Calculated properties

Calculations on TaVP (space group Pnma) with r²SCAN yield a modulus of rigidity (G) of 127 GPa and a Young's modulus of elasticity of 323 GPa.

With perturbation theory (r2SCAN), we obtain for Ga2Ru (space group Fddd) an ε_inf specified in the AMSET settings of 24.6.

With Boltzmann equation in r2SCAN+rVV10, we obtain for Ag2ZnSiTe4 (space group I-4) (temperature: 300) a lattice thermal conductivity (κxx + κyy + κzz)/3 at room temperature (r2SCAN, BTE) of 1.11 W/mK, a worst-direction phonon thermal conductivity kph at room temperature (Boltzmann transport, r2SCAN) of 1.01 W/mK, a highest-to-lowest directional ratio of lattice thermal conductivity κl at room temperature obtained by solving the BTE with r2SCAN force constants of 1.14 and a r2SCAN+vdW average phonon linewidth-to-frequency ratio at room temperature of 3.8 %.

With HSE06, we obtain for O2Sc (space group C2/m) a calculated energy band gap of 5.3 eV.

Calculations on TlAgCdTe3 (space group Cm) with Boltzmann equation in r2SCAN+rVV10 (remark: without scattering by electrons) yield a highest-to-lowest directional ratio of lattice thermal conductivity κl at room temperature obtained by solving the BTE with r2SCAN force constants of 1.13, a worst-direction phonon thermal conductivity kph at room temperature (Boltzmann transport, r2SCAN) of 1.34 W/mK and an average lattice thermal conductivity at room temperature (r2SCAN+rVV10) of 1.43 W/mK.

With AMSET without the carriers' screening of phonons (r2SCAN's bands fitted to HSE06's, with spin-orbit coupling), we obtain for CdMgTe4Zn2 (space group I-42m) a p-type carrier mobility at 900 K computed with AMSET of 13 cm²/(V s), a maximum p-type power factor at 900 K from AMSET of 14.3 μW/(cm K²), a thermoelectric power from AMSET for 10¹⁹ holes/cm³ at 900 K of 444 uV/K, a figure of merit zT at 900 K and optimal hole doping, using an assumed value of κl of 0.79, an AMSET hole mobility along the second-best axis at 900 K of 13 cm²/(V s) and a polar optical phonon scattering rate of holes in the pure crystal at 900 K of 180.3 per ps.

Calculations on Cd2O4Zr (space group P4_322) with HSE06 yield a calculated energy band gap of 3.4 eV.

With Boltzmann equation in r2SCAN+rVV10, we obtain for S3SeZn4 (space group Pmn2_1) a fractional contribution of intermode tunnelling to κph at room temperature from the phonon Boltzmann equation in r2SCAN of 0.89 %, a highest-to-lowest directional ratio of lattice thermal conductivity κl at room temperature obtained by solving the BTE with r2SCAN force constants of 1.04, a worst-direction phonon thermal conductivity kph at room temperature (Boltzmann transport, r2SCAN) of 19.81 W/mK, a r2SCAN BTE mode-averaged phonon linewidth normalized by frequency at room temperature of 1.43 % and a lattice thermal conductivity (κxx + κyy + κzz)/3 at room temperature (r2SCAN, BTE) of 20.18 W/mK.

With rev-vdW-DF2, we obtain for Cl3Pb2Pr4 (space group P-3m1) an atomic volume of 31 Å³/atom.

Calculations on CdPSbSn (space group Cc) with HSE06 yield a BTE-calculated κ_latt in the direction of easiest heat flow at room temperature (DFT-HSE06) of 7.78 W/mK.

Calculations on Sc4CSb2 (space group I4/mmm) with r²SCAN yield a calculated energy band gap of 0.0 eV.

With the Boltzmann equation for a metal (on r2SCAN's electron-phonon coupling, with PBEsol's spin-orbit correction), we obtain for SnTeZr (space group P4/nmm) an electronic mean free path ℓ at room temperature from r²SCAN, with any spin–orbit coupling correction included of 14.0 nm, a r2SCAN electron-phonon resistivity at room temperature, SOC-corrected where applicable of 37.14 uOhm cm, a line resistivity at 8 nm linewidth and 300 K (square cross-section, r2SCAN with any spin-orbit coupling correction) of 73.3 uOhm cm, an electron momentum relaxation time at room temperature (Drude model) of 35.98 fs, a r2SCAN electrical resistivity anisotropy ratio (max/min, including any SOC correction) of 9.21 and a minimum over directions of the phonon-limited resistivity ρ at room temperature (r2SCAN, with SOC correction if any) of 26.10 uOhm cm.